Crystal	Symmetry	Functional	Result
Hf₂BBi	No. 194	r2SCAN meta-GGA	Hf 5d PDOS at EF (states/eV/Hf atom) 0.63; B 2p PDOS at EF (states/eV/B atom) 0.11; Bi 6s PDOS at EF (states/eV/Bi atom) 0.016; Bi 6p PDOS at EF (states/eV/Bi atom) 0.43
intermetallic Zr₂Ga₃Al₃	No. 47	r2SCAN meta-GGA	Zr 4d PDOS at EF (states/eV/Zr atom) 0.76; Ga 4s PDOS at EF (states/eV/Ga atom) 0.10; Ga 4p PDOS at EF (states/eV/Ga atom) 0.24; Al 3p PDOS at EF (states/eV/Al atom) 0.20
BaRh₃BAs	No. 63	r2SCAN meta-GGA	Ba 5d PDOS at EF (states/eV/Ba atom) 0.16; Rh 4d PDOS at EF (states/eV/Rh atom) 0.25; B 2p PDOS at EF (states/eV/B atom) 0.11; As 4s PDOS at EF (states/eV/As atom) 0.008; As 4p PDOS at EF (states/eV/As atom) 0.33
yttrium magnesium sulfide (Y₆MgS₈)	No. 225	r2SCAN meta-GGA	Y 4d PDOS at EF (states/eV/Y atom) 0.55; S 3p PDOS at EF (states/eV/S atom) 0.051
intermetallic PdGa₅	No. 11	r2SCAN meta-GGA	Pd 4d PDOS at EF (states/eV/Pd atom) 0.12; Ga 4s PDOS at EF (states/eV/Ga atom) 0.053; Ga 4p PDOS at EF (states/eV/Ga atom) 0.17
rhodium zinc arsenide (Rh₄Zn₃As)	No. 123	r2SCAN meta-GGA	Rh 4d PDOS at EF (states/eV/Rh atom) 0.36; Zn 3d PDOS at EF (states/eV/Zn atom) 0.008; As 4s PDOS at EF (states/eV/As atom) 0.088; As 4p PDOS at EF (states/eV/As atom) 0.14
lanthanum iron nitride (La₂FeN₂)	No. 139	r2SCAN meta-GGA	La 5d PDOS at EF (states/eV/La atom) 0.29; La 4f PDOS at EF (states/eV/La atom) 0.044; Fe 3d PDOS at EF (states/eV/Fe atom) 0.21; N 2p PDOS at EF (states/eV/N atom) 0.041
intermetallic Ba₅PdAg	No. 11	r2SCAN meta-GGA	Ba 5d PDOS at EF (states/eV/Ba atom) 0.67; Pd 4d PDOS at EF (states/eV/Pd atom) 0.029; Ag 4d PDOS at EF (states/eV/Ag atom) 0.017
calcium platinum silicide (Ca₂Pt₂Si₃)	No. 63	r2SCAN meta-GGA	Ca 3d PDOS at EF (states/eV/Ca atom) 0.22; Pt 5d PDOS at EF (states/eV/Pt atom) 0.20; Si 3p PDOS at EF (states/eV/Si atom) 0.25
intermetallic Mg₇Ag₅In	No. 44	r2SCAN meta-GGA	Ag 4d PDOS at EF (states/eV/Ag atom) 0.022; In 5s PDOS at EF (states/eV/In atom) 0.080; In 5p PDOS at EF (states/eV/In atom) 0.43
Ba2Pt2Al	R-3m	r2SCAN+rVV10	Ba 5d PDOS at EF (states/eV/Ba atom) 0.62; Pt 5d PDOS at EF (states/eV/Pt atom) 0.15; Al 3p PDOS at EF (states/eV/Al atom) 0.54
intermetallic SrNi₂In₃	No. 63	r2SCAN meta-GGA	Sr 4d PDOS at EF (states/eV/Sr atom) 0.52; Ni 3d PDOS at EF (states/eV/Ni atom) 0.73; In 5s PDOS at EF (states/eV/In atom) 0.037; In 5p PDOS at EF (states/eV/In atom) 0.39
chromium vanadium sulfide (CrV₃S₆)	No. 182	r2SCAN meta-GGA	Cr 3d PDOS at EF (states/eV/Cr atom) 0.088; V 3d PDOS at EF (states/eV/V atom) 0.18; S 3p PDOS at EF (states/eV/S atom) 0.020
intermetallic In₂SnBi₂	No. 12	r2SCAN+rVV10	In 5s PDOS at EF (states/eV/In atom) 0.087; In 5p PDOS at EF (states/eV/In atom) 0.26; Sn 5s PDOS at EF (states/eV/Sn atom) 0.073; Sn 5p PDOS at EF (states/eV/Sn atom) 0.37; Bi 6s PDOS at EF (states/eV/Bi atom) 0.031; Bi 6p PDOS at EF (states/eV/Bi atom) 0.41
intermetallic Ba₃Ag₉In₂	No. 71	r2SCAN meta-GGA	Ba 5d PDOS at EF (states/eV/Ba atom) 0.70; Ag 4d PDOS at EF (states/eV/Ag atom) 0.037; In 5s PDOS at EF (states/eV/In atom) 0.085; In 5p PDOS at EF (states/eV/In atom) 0.85
silver antimonide (Ag₅Sb)	No. 12	r2SCAN meta-GGA	Ag 4d PDOS at EF (states/eV/Ag atom) 0.043; Sb 5s PDOS at EF (states/eV/Sb atom) 0.12; Sb 5p PDOS at EF (states/eV/Sb atom) 0.48